Simulation summary

Compound  Symmetry  measured  Method  Result
HgBa2SbP  P2_1/m, no. 11  -  HSE06  computed band gap 0.73 eV
Li4OCl2  I4/mmm  -  r²SCAN  absolute value of eQV_zz/h at the chlorine nucleus 0.102 MHz; highest Cl NQR frequency 0.051 MHz
AgPd4La2Sb3  P-4m2, no. 115  -  r²SCAN  Pd–Sb nearest-neighbor distance 2.57 angstrom; Pd–Ag nearest-neighbor distance 2.66 angstrom; La–Pd nearest-neighbor distance 3.45 angstrom
C14H10FNO2  P2_1, no. 4  -  r²SCAN+rVV10 shifted to the HSE06 gap  long-wavelength index of refraction 1.87; high-frequency dielectric constant ε∞ 3.51; refractive index at a wavelength of 589 nm 1.96; birefringence in the long-wavelength limit 0.534; refractive-index anisotropy at 589 nm 0.634; V-number 13
BaLaCuS3  Pnma  -  r²SCAN+rVV10 shifted to the HSE06 gap  long-wavelength index of refraction 2.37; high-frequency dielectric constant ε∞ 5.63; refractive index at a wavelength of 589 nm 2.56; birefringence in the long-wavelength limit 0.099; refractive-index anisotropy at 589 nm 0.157; direct absorption onset at α = 1 μm⁻¹ 2.28 eV
Fe8Mn3CuO16  R3m, no. 160  -  HSE06  maximum magnitude of the atomic-sphere moment μ(Fe) 4.04 μB; maximum magnitude of the atomic-sphere moment μ(Mn) 3.96 μB; maximum magnitude of the atomic-sphere moment μ(Cu) 0.75 μB; maximum magnitude of the atomic-sphere moment μ(O) 0.29 μB
V2Ni3Pt4  C2/m  -  r²SCAN  vanadium 3d occupation number per atom 3.8; occupied V 3d band centre relative to EF -2.38 eV; nickel 3d occupation number per atom 8.8; occupied Ni 3d band centre relative to EF -1.66 eV; platinum 5d occupation number per atom 8.9; occupied Pt 5d band centre relative to EF -4.14 eV
YHfAg6  Pmm2  -  r²SCAN  400–700 nm absorption cross section per volume of a sphere in water in the small-particle limit 24 μm²/μm³; 700–1350 nm absorption cross section per volume of a sphere in water in the small-particle limit 6.1 μm²/μm³
Cd3Tb  Cmcm, no. 63  -  r²SCAN  interband imaginary permittivity ε″ at 0.5 eV 63; interband imaginary permittivity ε″ at 0.75 eV 46; interband imaginary permittivity ε″ at 1 eV 33; interband imaginary permittivity ε″ at 1.25 eV 30; interband imaginary permittivity ε″ at 1.5 eV 24; interband imaginary permittivity ε″ at 2 eV 14
SnGaPd6Sr2  C2/m, no. 12  -  r²SCAN  Drude plasma energy ħΩ_p 3.45 eV; rms Fermi velocity ⟨v_F²⟩^(1/2) 5.58 ×10⁵ m/s; product of electrical resistivity ρ and carrier mean free path λ 24.6 ×10⁻¹⁶ Ω m²; minimum plasma energy ħω_p 3.02 eV; maximum plasma frequency 3.86 eV; ρ × λ (best axis) 20.5 ×10⁻¹⁶ Ω m²
Mn2BiNaCl8  P2/m, no. 10  -  r²SCAN+U+rVV10  atomic volume 24.6 Å^3/atom
LaEuSe2  R-3m  -  r²SCAN+rVV10  magnetic moment 0.00 μB per atom
CsRb2CaCl5  Immm  -  r²SCAN+rVV10  main component Vzz of the EFG tensor at Cs 4.28 ×10²¹ V/m²; electric field gradient asymmetry η at the cesium nucleus 0.63; absolute value of eQV_zz/h at the cesium nucleus 0.355 MHz; highest Cs NQR frequency 0.073 MHz; main component Vzz of the EFG tensor at Rb -3.22 ×10²¹ V/m²; electric field gradient asymmetry η at the rubidium nucleus 0.19
Ca2Rb3F7  I4/mmm, no. 139  -  r²SCAN  E_hull 4 meV per atom; cohesive energy (E_coh) 4.62 eV atom⁻¹; ρ_calc 3.46 g cm⁻³
Bi5Y6Sb  C2/m, no. 12  -  r²SCAN+rVV10  bare intraband plasma frequency ħω_p 2.20 eV; position of the lowest plasmon resonance 14.89 eV; solar absorptance αs (opaque) 59 %; visible transmittance T_vis at a film thickness of 10 nm 32 %; spectral width of the hyperbolic regime 0.00 eV; mean ε2 over 800–2500 nm (interband only, no Drude term) 8.6
PtRaAsO6  P312, no. 149  -  r²SCAN  D(EF) with spin-orbit interaction 0.12 per eV per atom
PuNp2K2Se6  C2/m, no. 12  -  r²SCAN+rVV10  Pu–Se nearest-neighbor distance 2.88 angstrom; Np–Se nearest-neighbor distance 2.90 angstrom; K–Se nearest-neighbor distance 3.31 angstrom
ScCuKSe3  P2_1/m, no. 11  -  r²SCAN+rVV10  occupied Se 4p band centre relative to EF -2.17 eV
Cu2Ir  P-3m1, no. 164  -  r²SCAN  iridium 5d occupation number per atom 8.0; occupied Ir 5d band centre relative to EF -3.41 eV; copper 3d occupation number per atom 9.8; occupied Cu 3d band centre relative to EF -2.78 eV
perovskite TiYO3  Pnma, no. 62  Curie temperature = 29 K (perovskite), Curie-Weiss temperature = 33 K (magnetic susceptibility)  r²SCAN+U  Curie temperature 55 K; mean-field transition temperature TMF 76 K; ΘCW 76 K; magnon bandwidth W 75 meV; stiffness constant D in the magnon dispersion E = Dq² 100 meV Å²; exchange stiffness A 0.69 pJ/m
In3NiMgLa  Pmma, no. 51  -  r²SCAN  Bader volume averaged over La sites 24.6 Å³; Bader volume averaged over Mg sites 6.7 Å³; Bader volume averaged over Ni sites 20.0 Å³; Bader volume averaged over In sites 27.3 Å³
IrV3Zr2  R-3m, no. 166  -  r²SCAN  D(EF) with spin-orbit interaction 0.45 per eV per atom; E_coh with spin-orbit coupling 5.72 eV atom⁻¹
CoNiGa2  Cmcm  -  r²SCAN  maximum ρλ over the transport axes 11.9 ×10⁻¹⁶ Ω m²; degree of spin polarization of the current 67 %
BaIrZn2  Cmcm  -  r²SCAN  real part of the dielectric function at 633 nm -5.1; imaginary permittivity ε″ at 633 nm 18
Sc4Ir5Ga  P4/mmm  -  r²SCAN  Sc 3d PDOS at EF (states/eV/Sc atom) 0.047; Ir 5d PDOS at EF (states/eV/Ir atom) 0.28; Ga 4s PDOS at EF (states/eV/Ga atom) 0.028; Ga 4p PDOS at EF (states/eV/Ga atom) 0.10
VAlTe2O8  P2_1/c, no. 14  -  r²SCAN+rVV10 shifted to the HSE06 gap  nb(589 nm) 2.12; n at 589 nm along the indicatrix axis 46° from the crystallographic c axis 2.14; refractive index at 589 nm in a direction 23° from the a axis 2.27
Zn5La4Ca  P4/mmm, no. 123  -  r²SCAN  bulk modulus B0 46 GPa
In8Cu4Y  I4/mmm, no. 139  -  r²SCAN  Bader volume averaged over Y sites 18.2 Å³; Bader volume averaged over Cu sites 15.6 Å³; Bader volume averaged over In sites 22.2 Å³
ZnAg7  Fm-3m, no. 225  -  r²SCAN  bare intraband plasma frequency ħω_p 8.17 eV; Q_LSP (−ε′/ε″) at 633 nm 6.4; solar absorptance αs (opaque) 11 %; visible transmittance T_vis at a film thickness of 10 nm 53 %; mean ε2 over 800–2500 nm (interband only, no Drude term) 20
Pt2Rh9Fe  P4/mmm, no. 123  -  r²SCAN  magnetic moment 0.35 μB per atom
Pu3TlBr8  R-3m, no. 166  -  r²SCAN+rVV10  Pu-projected spin moment magnitude from a calculation with spin-orbit coupling 5.12 μB; net spin magnetisation including spin-orbit coupling 16.58 μB per formula unit
InCuHfMg  P4mm, no. 99  -  r²SCAN  modulus of elasticity in shear 37.2 GPa; elastic modulus 96.0 GPa; Poisson coefficient 0.29; ρ_calc 8.41 g cm⁻³; bulk modulus 74.9 GPa; universal elastic anisotropy index 1.1